Calculated properties

Formula; Case; Functional; Remark; Nuclear quadrupole coupling constant C_Q of ¹⁷O [MHz]
a-InGaZnO4 at a low density of 4.75 g/cm³; O atom (bonded to 2 In and 2 Zn at 1.91 to 2.15 Å), quenched structure 1, no defects; HSE06 on r2SCAN geometries; "such values missed their lab check; a learned potential made the glass"; 1.26